{"formula": "CdZnSSe", "sg": "R3m", "case": "(11-20) surface, 10.0 Å film", "xc": "PBE+D3(BJ)", "remark": "doubtful: it includes the strain energy of another functional's geometry", "specific surface energy [J/m²]": 0.51}
{"formula": "AlNb2", "sg": "P63/mmc", "case": "(11-20) surface, 7.0 Å film", "xc": "PBEsol", "specific surface energy [J/m²]": 2.24}
{"formula": "SnZnSeTe(11-20) slab", "sg": "R3m, No. 160", "case": "d_slab = 6.1 Å", "xc": "PBE", "specific surface energy [J/m²]": 0.34}
{"formula": "Al5N3As2", "sg": "I-4m2", "case": "(100) surface, 7.1 Å film", "xc": "vdW-DF", "remark": "doubtful: it includes the strain energy of another functional's geometry", "specific surface energy [J/m²]": 0.95}